DFT results

We ran r²SCAN+U on Na₅Fe₃F₁₄ (P2₁/c, No. 14) and found that its elastic shear modulus is 25.7 GPa, its Young's modulus (Y) is 64.3 GPa, its Poisson's ratio is 0.25, its theoretical density is 3.27 g/cm³, its bulk modulus is 42.8 GPa and its A^U is 0.39. In experiments on Na5Fe3F14 (high-temperature phase), the density is 3260 kg/m³.
We ran r2SCAN on V₄Rh₃Pt₂ (C2/m, No. 12) and found that its elastic shear modulus is 108 GPa, its Young's modulus (Y) is 279 GPa, its Poisson's ratio is 0.29, its theoretical density is 12 g/cm³, its bulk modulus is 225 GPa and its A^U is 0.78.
We ran r2SCAN on CuMn4AlSe8 (F-43m) and found that its elastic shear modulus is 22.5 GPa, its Young's modulus (Y) is 61.0 GPa, its Poisson's ratio is 0.36, its theoretical density is 5.25 g/cm³, its bulk modulus is 70.9 GPa and its A^U is 1.4.
We ran r2SCAN on NbCoNiIn (F4̄3m, No. 216) and found that its elastic shear modulus is 74.3 GPa, its Young's modulus (Y) is 195 GPa, its Poisson's ratio is 0.31, its theoretical density is 9.23 g/cm³, its bulk modulus is 171 GPa and its A^U is 0.85.